Formula  System  Method  Remark  Si 2p3/2 core-level binding energy (CLBE, from the surface's pre-adsorption vacuum level, aligned to one measured peak) [eV]  XPS chemical shift of Si 2p3/2 from the substrate component [eV]
Si(100)-(2×1), with one F on each dimer atom  surface Si atom (bonded to F and 3 Si, and to N of the adsorbate; 1.1 Å below the adsorbate-free surface's top heavy atom) beside intact adsorbed Sn(NMe2)4, coverage 0.85 per nm²  PBEsol ΔSCF on r2SCAN+rVV10 geometries  its lab check passed, but had no case like this; at best metastable, as a reacted form is lower  106.82  1.19